Calculated properties

| Compound | System | Method | Remark | Activation barrier (from the adsorbed state) [eV] | Transition-state energy (relative to the separated reactants) [eV] |
|---|---|---|---|---|---|
| Ru (0001), bare | reaction APTES → Si(OEt)2(C3H8N)* + OEt* (APTES = (3-aminopropyl)triethoxysilane), 1.01 nm² cell | optB88-vdW//r2SCAN+rVV10 | r2SCAN+rVV10 missed its lab check on barriers; crowded by its periodic images | 0.20 | -2.05 |